DFT results

r2SCAN+U+rVV10 gives Cs2PbFeBr6 [Immm] an energy separation to the next valence band of the same spin of 0.10 eV.

r2SCAN meta-GGA predicts that SrPdAgGa2 [I-4m2] has a spectral reflectance R(λ) at 450 nm of 59 %, a spectral reflectance R(λ) at 550 nm of 67 %, a spectral reflectance R(λ) at 633 nm of 67 % and a spectral reflectance R(λ) at 650 nm of 67 %.

r2SCAN with spin–orbit coupling gives ScV2Ru3 [P4/mmm] a magnetocrystalline anisotropy coefficient of 0.023 MJ/m³, a MAE of 0.0063 meV per magnetic atom and a spin magnetization of 0.08 T.

r2SCAN meta-GGA gives KCN [Cc] a hole eff. mass (4° from ab-plane normal) of 8.0 m_0, a hole effective mass along b of 11 m_0 and a mh at 4° to [100] of 28 m_0.

r2SCAN meta-GGA gives Cs2AgMgF6 [P4/mmm] a cell volume per atom of 16.1 Å³/atom.

r2SCAN meta-GGA predicts that AgAsO3 [C2/c] has a distance between the nearest arsenic and oxygen atoms of 1.64 Å and a distance between the nearest silver and oxygen atoms of 2.29 Å.

r2SCAN+U+rVV10 predicts that K2MnI2Br4 [C2/m] has a saturation magnetization of 0.12 T and a spin polarization at the Fermi level of 100 %.

r2SCAN+rVV10 gives Rb2K5O2Br3 [I4/mmm] a calculated lowest direct bandgap of 1.25 eV.

r2SCAN meta-GGA gives Sr2PtSn2 [C2/m] a density of states at the Fermi level of 0.45 per eV per atom.

r2SCAN meta-GGA gives Lu3Pt4 [R-3] a real part of the dielectric function at 633 nm of -2.2 and an imaginary part of the dielectric function at 633 nm of 18.

r2SCAN meta-GGA gives Ag2Cu2NpS4 [C2/m] a cell volume per atom of 19.2 Å³/atom.

r2SCAN+rVV10 gives Fr3Ca2I2Cl5 [I4/mmm] an in-plane (ab) hole effective mass of 1.4 m_0.

r2SCAN with spin–orbit coupling predicts that bixbyite-type Cr2O3 has a spin magnetization of 1.39 T.

r2SCAN+rVV10 gives Ag2HgGeTe3S [Cm] a Ge 4p electron count per atom (filled states) of 2.4, a Te 5s electron count per atom (filled states) of 1.8, a centre of gravity of the occupied Te 5s states with respect to the top of the valence band of -11.40 eV, a Te 5p electron count per atom (filled states) of 4.5, a centre of gravity of the occupied Te 5p states with respect to the top of the valence band of -2.76 eV and a S 3p electron count per atom (filled states) of 4.8.

r2SCAN meta-GGA gives La2TiVS6 [P21/c] an elastic constant C44 of 54.6 GPa, an elastic constant C55 of 37.3 GPa, an elastic constant C66 of 46.5 GPa, an elastic constant C15 of -0.6 GPa, an elastic constant C25 of -1.7 GPa and an elastic constant C35 of 4.5 GPa.

r2SCAN meta-GGA gives SrGaZr2N4 [Cmcm] an E_f of -1.37 eV/atom.